HSE06 on r²SCAN geometries run on amorphous In-Zn oxide (In:Zn = 5:1), In atom (with a share of the trapped electrons; neighbours O at 2.11, 2.17, 2.17 and 2.62 Å; nearest metal In at 2.78 Å; 3.29 Å from the defect) at interstitial H (charge -1; as a hydroxyl; nearest metals In at 2.7 Å, In at 2.7 Å, In at 2.9 Å, In at 3.3 Å and In at 3.3 Å) (remark: such values missed their lab check, which had only other elements; a learned potential made the glass; metals trap two of the electrons, and in HSE06 such forms are almost never as stable as charge +1; includes a lasting rearrangement of the glass) finished: indium-115 quadrupolar coupling C_Q = -386 MHz, EFG asymmetry parameter η = 0.09